First-principles data

Calculations on layered hexagonal ZnO alloyed with Cd (8.33% of the cation sublattice), flat layers imposed (clamped to the wurtzite phase's (0001) plane at 0% biaxial strain, one quasi-random Zn44Cd4O48 cell) with r2SCAN+rVV10 yield a V per cation of 22.09 Å3, a c/a lattice parameter ratio of 1.477 and a mean biaxial stress (tension positive) of -17.7 GPa. With HSE06 on r2SCAN geometries, we obtain for an O atom (bonded to 3 Ga; 3.24 Å from the defect) at interstitial H (charge -1; as H on metal; nearest metals Ga at 1.6 Å, Ga at 2.5 Å, Ga at 3.0 Å, Ga at 3.2 Å and Ga at 3.3 Å) in amorphous Ga2O3 (remark: such values missed their lab check; a learned potential made the glass; usually not the lowest form at this charge; includes a lasting rearrangement of the glass) a ¹⁷O C_Q of 5.57 MHz. Calculations on S impurity at the (10-13) symmetric tilt boundary with [1-210] tilt axis in hexagonal close-packed Ru (one solute atom per 0.67 nm²) with RPBE (remark: only its sign in r2SCAN was checked against measurements) yield a Rice-Wang embrittlement energy per solute atom, signed negative for embrittlers and positive for cohesion enhancers, solute at its lowest-energy site on either fracture surface of -3.37 eV. Calculations on gaseous TiCl3(OEt) (name: trichloro(ethoxo)titanium) with binary-encounter-Bethe (BEB) theory on Hartree-Fock orbitals with an ωB97M-V threshold (remark: not checked against measurements) yield a rate coefficient for ionization by electron impact (Maxwell–Boltzmann distribution, k_BT_e = 2 eV) of 2.3e-16 m³/s. With r2SCAN+rVV10, we obtain for a wurtzite Al0.67Sc0.33N(0001) thin-film capacitor with its top and bottom Pt(111) electrodes shorted together (8 cation planes thick, ordered alloy with zigzag chains of the rarer cation, fcc Pt strained to fit the film, abrupt single-domain model, polarized from bottom to top, with one N moved from the film's outermost layer into the electrode at the top interface, one per 55 Å², neutral cell, planes counted from the interface that the polarization points away from) (remark: not checked against measurements) a DOS at the Fermi level in cation layer 7 of 0.0060 per eV per cation and a DOS at the Fermi level in cation layer 8 of 0.037 per eV per cation. With hybrid DFT (HSE06), we obtain for Al on Hf's site next to Ti on Hf's site in HfO2 in Pca21 (charge 0, spin 1/2, about C1 symmetry, nucleus: Al with 6 O at 1.88 to 2.03 Å, part of the defect, 1.88 Å from the atom with the most spin) (remark: a lower, rearranged state exists; the electron may be partly the host's own; the isotropic part lacks core polarization) a smallest-magnitude principal component of A(²⁷Al) of -28.7 MHz, an intermediate-magnitude principal component of A(²⁷Al) of -32.2 MHz and a ²⁷Al principal hyperfine constant A_ii (largest in magnitude) of -32.4 MHz. With LAK on r2SCAN geometries, we obtain for an O atom (bonded to 2 In and 1 Ga; 2.59 Å from the defect) at two interstitial H from a split H2 (charge 0; as one H on metal and a hydroxyl; the metals nearest to either H are In at 1.7 Å, Zn at 2.5 Å, Ga at 2.6 Å, In at 2.6 Å and Ga at 3.0 Å) in amorphous multicomponent oxide with In, Ga and Zn cations in a mole ratio of 2:1:1 (remark: such values missed their lab check; a learned potential made the glass; the structure isn't a minimum in HSE06) a ¹⁷O C_Q of 3.91 MHz. With r2SCAN on HSE06 geometries, we obtain for Co in an interstitial position (Co_i) in zincblende Si0.5Ge0.5 (an ordered alloy, charge 0, spin 3/2, about Td symmetry, nucleus: Co with 4 Si at 2.44 to 2.45 Å and 6 Ge at 2.80 to 2.81 Å, part of the defect and with the most spin) a Voronoi spin population of the atom of 1.835 electrons. With harmonic transition-state theory on rev-vdW-DF2, we obtain for the dissociation of SiH(CH3)3* into SiH(CH3)2* and CH3* on the Mo(110) surface precovered with CH3 at 7.1 nm⁻² (1.12 nm² cell) (remark: this method missed its lab check on clean surfaces' barriers; the layer rearranges into a higher form than its reference, and a lower one may exist; only an estimate, as no saddle converged; may be too fast, as any rise to the separated fragments isn't counted) a decadic logarithm of the forward rate coefficient in s⁻¹ at 200 °C of -12.8, a decadic logarithm of the forward rate coefficient in s⁻¹ at 300 °C of -8.9, a decadic logarithm of the forward rate coefficient in s⁻¹ at 400 °C of -6.2 and a decadic logarithm of the reactive sticking coefficient at 300 °C in the absence of blocking by the layer of -22.0. With hybrid DFT (HSE06), we obtain for a Mn atom occupying a Hf lattice site (Mn_Hf) in zircon-type hafnium silicate (charge -1, spin 2, about C2v symmetry, nucleus: O with 1 Si at 1.63 Å, 1 Mn at 2.10 Å and 1 Hf at 2.21 Å, 2.1 Å from the atom with the most spin, mean of 2 alike) (remark: the sign means little, as η is near 1) a nuclear quadrupole coupling constant of ¹⁷O of 3.57 MHz and an EFG asymmetry (V_xx − V_yy)/V_zz of 0.95. Calculations on the reaction Ru(chd)(CO)3* → Ru(CO)3* + chd* on Al-terminated RuAl(100) precovered with 6.2 CH3 per nm² (1.61 nm² cell, chd: 1,3-cyclohexadiene) with harmonic transition-state theory on optB88-vdW//rev-vdW-DF2 (remark: the same calculation in rev-vdW-DF2 missed its lab check on clean surfaces' barriers; DFT didn't follow the whole path; may be too fast, as any rise to the separated fragments isn't counted) yield a decadic logarithm of the forward rate coefficient in s⁻¹ at 200 °C of 3.2, a decadic logarithm of the forward rate coefficient in s⁻¹ at 300 °C of 4.8, a decadic logarithm of the forward rate coefficient in s⁻¹ at 400 °C of 6.0 and a decadic logarithm of the reactive sticking coefficient at 300 °C in the absence of blocking by the layer of -6.4. Calculations on a F atom occupying an O lattice site adjacent to a F atom occupying an O lattice site (F_O–F_O) in bromellite (beryllium oxide) (charge 0) with DFT (r2SCAN) (remark: such values missed their lab check) yield an initial-state O 1s BE shift vs. pristine bulk (one atom at 2.4 Å from the defect center, lower-valued of 2 distinct environments there) of -0.41 eV, an O 1s BE(defective) − BE(pristine), initial state only, single atom, higher-valued of 2 kinds of site at 2.4 Å from the defect centre of -0.10 eV, a ΔE_B(O 1s) w.r.t. perfect bulk (initial-state approx., 1 atom, 3.0 Å from defect center) of 0.08 eV, a ΔE_B(O 1s) w.r.t. perfect bulk (initial-state approx., 1 atom, 3.4 Å from defect center) of 0.11 eV, an initial-state O 1s BE shift vs. pristine bulk (one atom at 3.6 Å from the defect center, lower-valued of 2 distinct environments there) of 0.02 eV and an O 1s BE(defective) − BE(pristine), initial state only, single atom, higher-valued of 2 kinds of site at 3.6 Å from the defect centre of 0.12 eV. Calculations on a C atom (bonded to H, O and 2 C) of intact adsorbed iPrOH on clean InP(110) slab (coverage 0.68 per nm²) with PBEsol ΔSCF on r2SCAN+rVV10 geometries (remark: its lab check passed, but had no case like this) yield a C 1s binding energy (referenced to the vacuum level of the adsorbate-free surface, calibrated to one measured line) of 291.79 eV. Calculations on Mo at the Cu(111)/β-Si3N4(0001) coincidence interface (one solute atom per 0.50 nm², matched at 9:1 surface cells, rotated by 0°, Si3N4 strained by -0.3% and -0.3%) with RPBE (remark: the same calculation in r2SCAN missed its lab check; an idealized interface, with no sites tried inside the Si3N4; the fracture surfaces are metastable; the conductor would break within itself first; holds only for this coverage, as the guest rebuilds the face; includes a transfer of charge that parted faces wouldn't have) yield a solute-induced change in the work of separation per solute atom in the Rice-Wang model, solute on the Si3N4 side after fracture (negative = embrittling) of -0.77 eV. With DFT (r2SCAN), we obtain for Rh interstitial migration in Ta4N3 in I4/mmm (vacancy-ordered rock-salt structure) a Bader atomic charge of rhodium in the transition-state configuration of -1.41 e, a magnetic moment of Rh at the transition state of 0 Bohr magnetons, a saddle-point relaxation volume of 20.7 Å3, a minimum Rh-Ta distance at the transition state of 2.37 Å and a minimum Rh-N distance at the transition state of 2.91 Å. With optB88-vdW//rev-vdW-DF2, we obtain for the elementary step TiI4(ads) + H(ads) → TiI3(ads) + HI(ads) on Al-terminated Al3Ti(110) at a precoverage of 17.1 H nm⁻² (1.4 nm² cell) (remark: the same calculation in rev-vdW-DF2 missed its lab check on clean surfaces' barriers; the surface itself rearranges; the layer rearranges into a higher form than its reference, and a lower one may exist; close to its periodic image, so may depend on the cell's size; the search may have missed a lower arrangement of the layer; the clean surface's value is doubtful) a transition-state energy relative to that on the clean surface, both referenced to the gas phase of 0.60 eV. Calculations on Zn migration by the vacancy mechanism in IrO2 in P42/mnm (on Ir's site, paired with a vacancy of Ir) with DFT (r2SCAN) (remark: not checked against measurements; a structure wasn't relaxed in its final electronic state) yield a solute–vacancy binding enthalpy at 0 K (positive when the pair is bound) of 0.02 eV. Calculations on the band of the O-H stretch of weakly hydrogen-bonded OH bonded to Si (the lower in wavenumber of 2 such; one mode per cell) at the reacting site before the step O-H* + Ir(MeCp)(chd) → O-Ir(chd)* + MeCpH (chd = 1,3-cyclohexadiene) on α-cristobalite SiO2(101) with 4.9 single silanols per nm² (1.6 nm² cell) with r2SCAN+rVV10 yield an average length of the stretching bonds of 0.968 Å, a Cartesian force constant of the bonded pair projected onto the bond axis of 47.1 eV/Å² and a hydrogen-to-oxygen distance in the hydrogen bond of 2.30 Å. Calculations on a Zr atom occupying a Ga lattice site (Zr_Ga) in 3C-gallium phosphide (charge -1, spin 1, about Td symmetry, nucleus: P with 4 Ga at 2.35 to 2.37 Å, 4.53 Å from the atom with the most spin, mean of 12 alike) with PBEsol on HSE06 geometries (remark: a mean over unlike nuclei or directions) yield a Voronoi spin population of the atom of 0.011 electrons. With r2SCAN+rVV10//rev-vdW-DF2, we obtain for SiOC(CH3)(CHC(CH3)(O)) adsorption on Co/Si-terminated CoSi2(110) (remark: the same calculation in rev-vdW-DF2 missed its lab check) a formation energy relative to CH4(g), H2O(g), SiH4(g) and H2(g) of 3.95 eV. Calculations on C replacing Si at the coincidence-lattice interface between Si-terminated NiSi2(111) and Ta-terminated TaN(0001) in the WC structure (one solute atom per 0.88 nm², matched at 7:12 surface cells, rotated by 10.9°, TaN strained by -1% and -1%) with DFT (r2SCAN) (remark: this method missed its lab check; an idealized interface, with no sites tried inside the TaN; the host has moments that may be an artifact; the conductor would break within itself first) yield a solute-induced change in the work of separation per solute atom in the Rice-Wang model, solute on the TaN side after fracture (negative = embrittling) of -1.04 eV and a W_sep(segregated) − W_sep(clean) per unit area, solute on the TaN fracture surface of -0.19 J/m². With LAK on r2SCAN geometries, we obtain for a Zn atom (neighbours O at 1.95, 2.01, 2.03 and 2.15 Å; nearest metal Zn at 2.73 Å; 5.11 Å from the defect) at an O vacancy holding one H (charge 0; as H on metal; the missing O was bonded to 2 Ga and 1 Zn; nearest metals Ga at 1.7 Å, Zn at 2.0 Å, Ga at 2.9 Å, Zn at 3.0 Å and Zn at 3.3 Å) in amorphous Ga-Zn oxide (Ga:Zn = 1:5) (remark: not checked against measurements; a learned potential made the glass; it may ionize in a larger cell; the isotropic part lacks core polarization; this form is never the stable one in HSE06) an A_iso(⁶⁷Zn) of 14.1 MHz, a smallest-magnitude principal value of the ⁶⁷Zn hyperfine tensor of 13.7 MHz, an intermediate-magnitude principal value of the ⁶⁷Zn hyperfine tensor of 13.8 MHz and a zinc-67 principal hyperfine parameter A of largest magnitude of 14.8 MHz. With hybrid DFT (HSE06), we obtain for a Zr atom (bonded to 6 O at 2.00 to 2.64 Å and 1 Al at 2.89 Å; 1.8 Å from the defect's centre; 0.3 Å into the amorphous ZrO2 from the interface) at an O vacancy (charge 0; 0.5 Å into the amorphous Al2O3 from the interface) in a stack of amorphous ZrO2 on an amorphous Al2O3 substrate (remark: one small model of the interface) a ground-state IAO charge of Zr of 1.40 e. With DFT (r2SCAN), we obtain for an In atom (neighbours O at 2.09, 2.17, 2.18, 2.19 and 2.25 Å; nearest metal Ga at 3.06 Å; 3.38 Å from the defect) at interstitial H (charge +1; as a hydroxyl; nearest metals Ga at 2.4 Å, Ga at 2.5 Å, In at 2.6 Å, Ga at 2.7 Å and In at 3.0 Å) in amorphous multicomponent oxide with In, Ga and Zn cations in a mole ratio of 1:2:1 (remark: not checked against measurements; a learned potential made the glass; without the cell's charged background, about 0.2 eV higher per unit of positive charge; with the core hole its sign may differ) an initial-state indium 1s core-electron binding energy minus its mean value in the film without defects of 0.69 eV and an initial-state contribution to the In 1s binding energy shift, referenced to the same atom with no defect present of 0.35 eV.